Computed values

We ran optB88-vdW on NaBiS2 (space group No. 166) and found that its volume is 24.5 Å^3/atom.

When O substituting for N (next to 3 V) in Ga3V3N8 (space group P-6) (1 in 16) is calculated with PBE (remark: doubtful: it includes the strain energy of another functional's geometry), the ΔE_sub is -2.09 eV.

We ran r2SCAN on a neutral missing Si atom (site 4 of 6) in Si6Ge5Sn (space group No. 156) (36-atom cell, chemical potentials of the pure elements) (remark: doubtful: it includes the strain energy of another functional's geometry) and found that its energy of formation is 3.41 eV.

We ran PBE on a LiCu2P2(100) slab (space group No. 139) (film thickness 7.8 Å) and found that its workfunction is 4.22 eV.

When a neutral Al vacancy (site 1 of 3) in GaAlSb2 (space group Pm) (24-atom cell, from the pure elements) is calculated with PET-MAD-S 1.6 (machine-learned potential), the energy of formation is 2.66 eV.

We ran PBE+D3(BJ) on Al2NP (space group No. 160) and found that its calculated occupied-unoccupied gap is 0.000 eV.

We ran SevenNet-0 (machine-learned potential) on the (11-20) surface of TaNbN (space group P3m1) (7.7 Å film) and found that its surface energy γ is 2.13 J/m².

When a CuPt-type GaAs0.5Sb0.5(11-20) slab (film thickness 8.3 Å) is calculated with PBEsol, the surface energy γ is 0.55 J/m².

We ran PBE on O substituting for C in a sheet of C (1 in 32) and found that its lattice parameter a is 2.467 Å, its vertical distance between the top and bottom atoms is 0.000 Å, its ⟨d_NN⟩ (dopant site, 3-fold coordination) is 1.488 Å and its per-atom area change ΔA/A_0 is 0.000 %.

When Bi2Sb2SeTe5 (space group P1) is calculated with HSE06, the calculated largest E_g near the Fermi energy is 0.663 eV and the calculated occupied-unoccupied gap is 0.663 eV.

We ran r²SCAN+rVV10 on a sheet of AsSbCl3I3 (space group P3) (1 layer) (remark: doubtful) and found that its electron affinity (EA) is 3.87 eV.

When substitutional Zn on the Ga site in InGaAl2N4 (space group No. 156) (1/4 substitution) is calculated with PBEsol, the calculated largest E_g near the Fermi energy is 1.382 eV and the calculated occupied-unoccupied gap is 0.000 eV.